CaBi<sub>2</sub>S<sub>4</sub> (R-3m) by r2SCAN+D3(BJ) => hole conductivity effective mass (directional harmonic mean) 0.902 m_0
InAl2NP2 (I-4m2), C substituting for N, 1 in 5 by r2SCAN meta-GGA => net spin magnetic moment per cell 1 Bohr magnetons, maximum site-projected spin moment 0.534 Bohr magnetons